When the reaction MoOCl<sub>3</sub>(g) + SiH<sub>2</sub>Cl<sub>2</sub>(g) → MoO(SiHCl<sub>2</sub>)Cl<sub>2</sub>(g) + HCl(g) is calculated with ωB97X-D3(BJ), the 298 K reaction entropy at 1 bar is -22.1 J/(mol K) and the zero-point vibrational energy contribution to the heat of reaction is -5.0 kJ/mol. When the gas-phase adduct of Nb(CH<sub>3</sub>O)<sub>3</sub>F<sub>2</sub> with CH<sub>3</sub>OH preceding protonolysis to Nb(CH<sub>3</sub>O)<sub>4</sub>F and HF (spin-zero state) is calculated with PBE0-D3(BJ)//ωB97X-D3(BJ) (remark: not checked against measurements), the H − H(separated reactants) at 298 K is -60.8 kJ/mol. When a C atom (in C7H9Mn; bonded to H, 2 C and Mn; one of 4 alike) of the adsorbed product of the step Si-H* + Mn(EtCp)2 → Si-Mn(EtCp)* + EtCpH on Si(100)-(2×1), with one H on each dimer atom (coverage 0.85 per nm²) is calculated with r2SCAN ΔSCF on r2SCAN+rVV10 geometries (remark: its lab check passed, but had no case like this; the product may have lower forms), the C 1s binding energy (referenced to the vacuum level of the adsorbate-free surface, calibrated to one measured line) is 289.45 eV. We ran optB88-vdW//rev-vdW-DF2 on the surface reaction CH<sub>2</sub>CHC_ads → CHCHC_ads + H_ads on single-crystal Pt(111) (remark: the same calculation in rev-vdW-DF2 missed its lab check) and found that its transition-state energy relative to the adsorbed reactant is 1.19 eV. When an O atom (bonded to 2 Si at 1.65 Å with an angle of 127°; 2.5 Å from the defect's centre; 1.4 Å into the Si0.5Ge0.5 from the interface) at interstitial H (charge 0; spin moment 1 μB; 0.6 Å into the amorphous SiO2 from the interface) in a stack of SiO2 on Si0.5Ge0.5(001) strained to Si is calculated with r2SCAN ΔSCF on HSE06 geometries (remark: atoms' shifts narrowly missed their lab check; one small model of the interface; the alloy is an ordered stand-in; the mean of any spin-split line; includes a wider rearrangement of the stack), the XPS binding-energy shift of O 1s from the same atom's defect-free value is 0.28 eV. We ran DD-r2SCAN on a Mg–Te defect pair (MgGa–TeP) in GaP (lowest-energy structure taken separately for each charge) (remark: not checked against measurements) and found that its Ω<sub>rel</sub> at q = 0 is 21.3 Å3, its biaxial strain coefficient of the formation energy, (001) plane, tensile strain positive, charge state q = 0 is -138 meV/%, its dE_f/dε for uniaxial stress ∥ [110] (ε > 0 in tension, q = 0, min. over orientations) is -78 meV/% and its dE_f/dε for uniaxial stress ∥ [110] (ε > 0 in tension, q = 0, max. over orientations) is -58 meV/%. When a surface Zn atom (bonded to 2 F and O, and to F of the adsorbate; 1.1 Å below the adsorbate-free surface's top heavy atom) beside reacted F2 (split into 2 × F (on Zn)) on fluorinated wurtzite ZnO(10-10), with 11.9 F per nm² (coverage 0.75 per nm²) is calculated with r2SCAN on r2SCAN+rVV10 geometries (remark: the surface is metastable, as it has a lower form; other products may be lower), the Bader effective charge of zinc in the ground state is 1.44 e and the Bader charge of Zn with the core hole (hole charge included) is 2.04 e. We ran LAK on r2SCAN geometries on an O atom (bonded to 3 Ga; 2.72 Å from the defect) at an O vacancy holding two H (charge +2; as one H on metal and a hydroxyl; the missing O was bonded to 3 Ga; nearest metals Ga at 1.9 Å, Ga at 1.9 Å, Ga at 3.1 Å, Ga at 3.8 Å and Ga at 3.9 Å) in amorphous indium-gallium oxide (1:5 In:Ga) (remark: such values missed their lab check; a learned potential made the glass) and found that its oxygen-17 quadrupolar coupling C_Q is 5.55 MHz. When Al on Hf's site next to Sr on Hf's site in monoclinic HfO2 (P21/c) (charge -3) is calculated with r²SCAN, the net Bader charge of one oxygen atom located 3.1 Å from the center of the defect, for the lower-valued of 2 kinds of site there is -1.41 e, the Bader charge on a single O atom at 3.1 Å from the defect centre, the higher of 2 distinct values there is -1.34 e, the average Bader charge of 2 O atoms 3.3 Å from the defect center is -1.29 e, the net Bader charge of one oxygen atom located 3.4 Å from the center of the defect, for the lower-valued of 2 kinds of site there is -1.43 e, the Bader charge on a single O atom at 3.4 Å from the defect centre, the higher of 2 distinct values there is -1.29 e and the Bader atomic charge at a single O site (distance to defect centre: 3.8 Å) is -1.42 e. When interstitial H in amorphous In-Sn-Zn oxide (In:Sn:Zn = 4:1:1) (mean over sites) is calculated with HSE (remark: a learned potential made the glass; not checked against measurements), the lowest barrier for a single proton hop to another O in the +1 charge state is 0.58 eV. When a Ta–Zn defect pair (TaSn–ZnSn) in cassiterite (SnO<sub>2</sub>) (net charge 0, electron spin 1/2, roughly Cs local symmetry) is calculated with r2SCAN on HSE06 geometries, the N↑ − N↓ summed over all O atoms is 1.02 electrons, the N↑ − N↓ summed over all Sn atoms is -0.02 electrons, the N↑ − N↓ summed over all Ta atoms is 0.00 electrons and the N↑ − N↓ summed over all Zn atoms is 0.00 electrons. When the addition of one C<sub>2</sub>H<sub>3</sub>O<sub>2</sub>⁻ ligand to [Ce(C<sub>2</sub>H<sub>3</sub>O<sub>2</sub>)<sub>2</sub>(H<sub>2</sub>O)<sub>6</sub>]⁺ in water to form neutral [Ce(C<sub>2</sub>H<sub>3</sub>O<sub>2</sub>)<sub>3</sub>(H<sub>2</sub>O)<sub>4</sub>] with loss of 2 H<sub>2</sub>O (ligand, in any protonation state: acetate) is calculated with LC-ωPBE-D3(BJ)/SMD//B3LYP-D4 with no outer waters (remark: the same calculation in ωB97M-V/SMD missed its lab check; the method's mean absolute error on like measurements is 10.4 log units), the decadic logarithm of the complexation constant at 25 °C is 5.4. We ran DD-PBE0 on H_i defect in amorphous In-Zn oxide, cation ratio In:Zn = 1:2 (156-atom model no. 4, E<sub>F</sub> = E<sub>CBM</sub>, chemical potential from ½H<sub>2</sub>) (remark: a learned potential made the glass; the activation energy is too high, to judge by measurements) and found that its E<sub>f</sub> + E<sub>m</sub> (lowest formation energy, long-range migration barrier), q = +1 is 0.25 eV. When Al at the coincidence interface of Ir(111) with Al-terminated α-Al2O3(0001) (energetically preferred interstitial site, solute coverage of one atom per 0.77 nm², surface unit cells matched 3:1, relative rotation 30°, -1.1% and -1.1% strain on Al<sub>2</sub>O<sub>3</sub>) is calculated with r²SCAN (remark: not checked against measurements; an idealized interface, with no sites tried inside the Al2O3; the cell's two interfaces act on each other across the thin layer), the solute segregation energy, referenced to a substitutional site in bulk Ir (negative values favour segregation) is -0.96 eV. We ran ωB97X-D3(BJ) on the initial complex formed between Ru(PF<sub>3</sub>)<sub>4</sub> and CH<sub>4</sub> in the gas phase before the oxidative-addition step that yields RuH(CH<sub>3</sub>)(PF<sub>3</sub>)<sub>4</sub> (spin-zero state) and found that its C–H separation for the bond that undergoes scission in the reaction is 1.13 angstrom, its C-H Mayer bond order (bond broken by the reaction) is 0.85, its Ru-C bond distance (bond that forms during the reaction) is 2.72 angstrom, its MBO of the Ru–C bond that forms in the reaction is 0.21, its Ru-H bond distance (bond that forms during the reaction) is 2.03 angstrom and its MBO of the Ru–H bond that forms in the reaction is 0.16. We ran r2SCAN+rVV10//rev-vdW-DF2 on the dissociation of adsorbed CH<sub>3</sub>CH<sub>2</sub>I into adsorbed CH<sub>3</sub>CHI and H on Cl-precovered Ir(111) (7.8 Cl atoms per nm²) (1.03 nm² surface supercell) (remark: the same calculation in rev-vdW-DF2 missed its lab check on clean surfaces' barriers; the barrier may be too high, as the path starts above the reactants' lowest state; the layer rearranges into a higher form than its reference, and a lower one may exist; the search may have missed a lower arrangement of the layer) and found that its transition-state energy relative to the adsorbed reactant is 1.56 eV, its reverse barrier referenced to the products adsorbed separately is 0.82 eV, its transition-state level on the energy profile, with the gas-phase reactant as zero is 0.97 eV and its transition-state destabilisation relative to the clean surface, both energies referenced to the gas (positive = less stable) is 1.61 eV. When In-substituted polar orthorhombic ZrO<sub>2</sub> with In on 6.25% of cation sites and 1.56% of the O sites vacant to compensate it (biaxially strained (+2%) (001) film, single Zr<sub>30</sub>In<sub>2</sub>O<sub>63</sub> SQS, coherent polarization reversal by exchange of the polar and nonpolar spacer layers) is calculated with r2SCAN+rVV10 (remark: not checked against measurements; the path passes a structure below both polar states; the band's highest image may be no saddle), the ferroelectric switching barrier is 23.1 meV per formula unit. When Zr on La's site next to a vacancy of O in hexagonal La2O3 (P-3m1) (charge 0, spin 1/2, on the O site with 4 La at a mean 2.39 Å, about Cs symmetry, nucleus: Zr with 4 O at 2.06 to 2.24 Å, part of the defect and with the most spin) is calculated with DD-PBE0 on HSE06 geometries (remark: not checked against measurements; this charge is never the stable one), the quadrupolar coupling constant of ⁹¹Zr is -78.7 MHz. When a surface Mo atom (bonded to 10 Mo, and to Ni and C of the adsorbate; 0.1 Å above the adsorbate-free surface's top heavy atom) beside reacted NiCp2 (split into C10H9Ni (on Mo) and H (on Mo)) on bare Mo(110) surface (adsorption density 0.89 nm⁻²) is calculated with RPBE ΔSCF on r2SCAN+rVV10 geometries (remark: its lab check passed, but had no case like this; other products may be lower), the E<sub>B</sub>(Mo 3d5/2) (E<sub>F</sub> = 0, calibrated to one experimental line) is 227.83 eV and the XPS chemical shift of Mo 3d5/2 from the substrate component is -0.07 eV. We ran LAK on r2SCAN geometries on an O atom (bonded to 2 In and 2 Ga; to 1 In and 2 Ga without the defect; 3.93 Å from the defect) at interstitial H (charge -1; as a hydroxyl; nearest metals Ga at 2.4 Å, Ga at 2.5 Å, In at 2.6 Å, In at 2.9 Å and Ga at 3.3 Å) in amorphous In-Ga-Zn-O (In:Ga:Zn = 3:2:1) (remark: such values missed their lab check; a learned potential made the glass; metals trap two of the electrons, and in HSE06 such forms are almost never as stable as charge +1) and found that its oxygen-17 quadrupolar coupling C_Q is -1.41 MHz. When interstitial Cl at the 60° dislocation with Burgers vector b = 1/2⟨110⟩ in Au (Fm-3m) (slip vector 1/2⟨110⟩ on (111), line sense along ⟨110⟩, one defect per 8.7 Å of dislocation length) is calculated with GGA-PBEsol, the Cl nearest-neighbour distance in bulk is 2.34 angstrom and the net charge on the chlorine atom from Löwdin population analysis, in the bulk is -0.27 e. We ran r²SCAN on a regular O atom near the interface of SiO2 on the polar faces of 4H-SiC (2.5 Å into the amorphous SiO2 from interface 2, the C face, (000-1), of 4H-SiC against SiO2, total charge +1, reaction: H in a bond of the channel → H on the interface's O) (remark: one path at one site in one model; the bonds that change differ from those named; may include a change elsewhere in the stack; only H's modes are counted; not checked against measurements) and found that its ZPE correction to the forward barrier (H) is -0.125 eV, its ΔE<sub>ZPE</sub>‡ (forward, D) is -0.089 eV, its ΔZPE of the reverse barrier with hydrogen is -0.136 eV, its change in reverse barrier height due to zero-point energy, D case is -0.096 eV, its ΔE<sub>ZPE</sub> (reaction, H) is 0.010 eV and its ZPE correction to ΔE<sub>rxn</sub> with D in place of H is 0.007 eV. When N on O's site next to a vacancy of Zn in InGaZnO4 (P2/m) (with its cations ordered, on the O site with 2 Ga + 2 Zn neighbours at a mean 1.99 Å, net spin 2 μB at charge +1 and 1 μB at charge 0) is calculated with DD-r2SCAN (remark: one charge is never the lowest (negative U)), the ε(+/0) − E<sub>v</sub> is 2.96 eV and the E<sub>c</sub> − ε(+/0) is 1.13 eV. When diffusion of the pair of substitutional S and a vacancy on Ni sites along the (111) twin boundary in MnP-type NiSi is calculated with RPBE (remark: not checked against measurements; a lower path may exist), the activation energy for migration along [1-10] is 2.24 eV, the migration barrier in the plane, perpendicular to [1-10] is 2.24 eV, the minimum migration barrier over directions, relative to the bulk value is 0.40 eV and the migration barrier in the easiest direction minus the bulk's, plus the segregation energy is -0.69 eV.